First-principles data

- splitting of a free Ge(O)H molecule into neutral GeO and H fragments: CCSD(T)//ωB97X-D3(BJ) (remark: not checked against measurements) energy required to break the bond at T = 0 K 0.57 eV
- a-InGaZnO (In:Ga:Zn = 4:2:3), O atom (bonded to 2 In and 2 Zn at 1.92 to 2.13 Å), pristine, quenched model 2: r2SCAN with semicore states (remark: such values missed their lab check; a learned potential made the glass) C_Q(¹⁷O) -0.84 MHz
- zincblende Si0.5Ge0.5 [F-43m, cubic], migration of the P interstitial, an ordered alloy, path: the lowest for long-range travel, charge +1: DD-r2SCAN (remark: a rival form or path lies close; not checked against measurements) lowest principal value of the elastic dipole difference, saddle point minus orientation-averaged ground state (positive = expansive) -12.6 eV, intermediate principal value of the saddle-point elastic dipole tensor relative to the orientation-averaged ground state (positive = expansive) -0.2 eV, ΔP_max, largest principal elastic dipole of the transition state after subtracting the orientation-averaged ground-state dipole (positive for dilatation of the crystal) 7.2 eV
- a-SiO2 (4.1 OH/nm²), reaction O-H* + MoCl5 → O-MoCl4* + HCl at a full inhibitor layer of benzotriazole (bound by benzotriazole + OH* → C6H4N3* + H2O; 2.1 per nm²), less one molecule per cell,, supercell area 1.45 nm², p_gas = 10 Pa: transition-state theory on rev-vdW-DF2//r2SCAN+rVV10 (remark: not checked against measurements; one patch of a glass that a learned potential made; the reference layer relaxed to a lower form; the slab has a lower form; with estimated vibrations) Arrhenius activation energy E_a with the adsorbed state as initial state, T = 400 °C 0.75 eV, log10 of the surface reaction rate constant relative to the adsorbed state, k in s⁻¹, T = 400 °C 7.6, lg(k_rev/s⁻¹), T = 400 °C 10.8, log10 of the fraction of impinging molecules that react at 400 °C -4.0
- a-InGaZnO4, Zn atom (neighbours O at 1.90, 1.91, 1.99 and 2.03 Å; nearest metal Zn at 2.86 Å; 4.37 Å from the defect) at an O vacancy holding two H (charge +1; as two H on metals; the missing O was bonded to 3 In and 1 Zn; nearest metals Zn at 1.7 Å, In at 2.3 Å, In at 2.3 Å, In at 2.5 Å and Zn at 3.0 Å): HSE06 on r2SCAN geometries (remark: a learned potential made the glass; the structure isn't a minimum in HSE06; this form is never the stable one in HSE06) s-channel spin population in the atom's projector augmented-wave sphere 0.001 electrons, l = 1 projected spin population in the atom's PAW augmentation sphere 0.002 electrons, on-site d spin population (PAW sphere) 0.002 electrons
- e + TeCl(NCO) → Cl + Te(NCO)+ + 2e (dissociative ionization, gas phase): B2GP-PLYP-D3(BJ)//ωB97X-D3(BJ) (remark: not checked against measurements) 0 K thermochemical threshold energy 11.15 eV
- Ru(0001) with adsorbed ZnCl: rev-vdW-DF2 (remark: some starts fell apart, so it may be short-lived) Bader net charge Q_ads 0.01 e, work-function difference between the surface with and without the adsorbate, one adsorbate per 1.02 nm² 0.82 eV, highest-frequency harmonic mode of the adsorbate 401 cm-1
- aqueous reaction CH3C(O)OOH + H16Si10 (SMILES [SiH2]1[SiH]2[SiH2][SiH]3[SiH2][SiH]1[SiH2][SiH]([SiH2]2)[SiH2]3) → CH3COOH + H16OSi10 (SMILES O[SiH]1[SiH]2[SiH2][SiH]3[SiH2][SiH]([SiH2]2)[SiH2][SiH]1[SiH2]3), pure water as a continuum only, non-dissociated solutes at 1 mol/L: DLPNO-CCSD(T)/CBS//B3LYP-D4 plus ωB97M-V/SMD solvation (remark: checked against only a few measurements) free-energy change ΔG from reactants to products at 25 °C -412.1 kJ mol⁻¹